crystal, symmetry, case, method, remark, result
wurtzite GaN, P63mc, "interstitial Ni, charge +2, spin 1, about C3v symmetry, nucleus: N with 4 Ga at 2.01 to 2.06 Å and 1 Ni at 2.08 Å, 2.08 Å from the atom with the most spin, mean of 3 alike", DD-PBE0 on HSE06 geometries, -, ¹⁴N Fermi contact hyperfine constant 9.04 MHz; b(¹⁴N) in A∥ = a + 2b 2.07 MHz; ¹⁴N nuclear quadrupole coupling constant 0.86 MHz; N↑ − N↓ in the atom's Voronoi cell 0.063 electrons
wurtzite aluminium nitride, P63mc, "Y substitutional on Al paired with a missing Al atom (YAl–VAl), net magnetization 1 μB (q = -2), 0 μB (q = -3), metastable geometry for q = -2", r2SCAN, such energies were too low in their lab check, "photon energy of vertical emission on electron capture at charge -2, if radiative 1.95 eV; vertical optical ionization energy, electron to the conduction band, initial charge state -3 3.28 eV; vertical emission energy for radiative capture of a hole by the defect in charge state -3 1.63 eV; vertical photoionization energy for hole emission from charge state -2 2.96 eV"
gaseous TiF4(PMe3), -, name: tetrafluoro(trimethylphosphine)titanium, ωB97M-V//ωB97X-D3(BJ), -, Ti 3d AO contribution to the excess-electron MO (optimized anion) 77 %; F 2p AO contribution to the excess-electron MO (optimized anion) 13 %; weight of the relaxed anion's excess-electron orbital outside the span of the occupied free-atom shells 9 %; root-mean-square (RMS) radius of the orbital occupied by the extra electron in the geometry-optimized anion 1.1 Å
adsorbate-free β-Si3N4(0001) surface, -, "band of the symmetric C-H stretch of CH3 bonded to N (3 modes per cell) at the reacting site after the step Hf(NEtMe)4 → Hf(NEtMe)3* + NEtMe*, lateral cell size 1.5 nm²", rev-vdW-DF2, not checked against measurements; the product may have lower forms, per-cell infrared absorption intensity for light polarized normal to the surface 55 km/mol
"aqueous cleavage of the Zn-O bond of Zn(OH)(H2O)2-OSn(OH)3 (a cluster model of an oxide of In, Ga, Zn or Sn, such as IGZO or ITO) by acid hydrolysis with H3O⁺", -, "3 additional explicit water molecules, 1 M etchant, hydrolysis", r²SCAN-D4/SMD//B3LYP-D4, "this method missed its lab check; includes the metal's uptake of water; the metal may hold too few waters; forms with a further bridge, which can be much lower, were left out", "relative Gibbs free energy of the Zn–O cleavage TS at 25 °C (separated reactants = 0) -97.5 kJ mol⁻¹; relative free energy of the product complex (PC) at 25 °C, with the sum of the isolated reactants set to zero -106.1 kJ mol⁻¹"
an O vacancy with added N near the interface of amorphous SiO2 on amorphous InGaZnO4 (model 2), -, 1.3 Å into the amorphous InGaZnO4 from interface 2, HSE06, one site in one model; the glass itself may hold the carrier; the passivant doesn't stay bonded at the defect; includes a wider rearrangement of the stack; an unsure charge correction; this method missed its lab check, thermodynamic transition level ε(+4/+3) relative to the valence band maximum of amorphous InGaZnO4 0.96 eV
gas-phase reaction BMe3(PH3) → BMe3 + PH3, -, -, PBE0-D3(BJ), -, B-P bond distance to the departing ligand in the reactant complex 2.006 Å; total Wiberg-Mayer bond index to the leaving ligand 0.79; relaxed bond stiffness (inverse compliance) of the bond being cleaved 85 N/m; net Bader charge on the leaving group in the reactant 0.11 e; non-ZPE-corrected dissociation energy to fragments in their unrelaxed geometries 96 kJ mol⁻¹
NiAl, Pm-3m, "B trapped at a vacancy of Ni, B next to 8 Al and 6 Ni, including the vacancy's formation, B taken from B2H6 with release of H2, removed Ni referred to the pure element", PBEsol on rescaled r²SCAN geometries, not checked against measurements, energy of solution ΔE_sol (ZPE not included) 2.73 eV; impurity solution energy after r2SCAN zero-point correction 2.34 eV